DFT results

1. reaction Ru(cymene)(chd)* → Ru(cyclo[C(C(CH3)2)CHCHC(CH3)CHCH])(chd)* + H* on Ru(0001) precovered with 0.6 cymene per nm², 1.59 nm² cell, chd: 1,3-cyclohexadiene, cymene: p-cymene: rev-vdW-DF2 length of the breaking C-H bond in the transition state 1.47 angstrom, imaginary frequency of the transition state (magnitude, rigid slab) 832 cm⁻¹, net charge on the adsorbate at the saddle point (Bader partitioning) -0.36 e, change in forward activation energy on including zero-point energy -0.13 eV